[DFT (r2SCAN)] 27H-SiC (P3m1, no. 156): refractive index n_⊥ for polarisation normal to c = 2.562; vs experiment: SiC (6H, P63mc): refractive index 2.55 (in the basal plane, 300 K, infrared)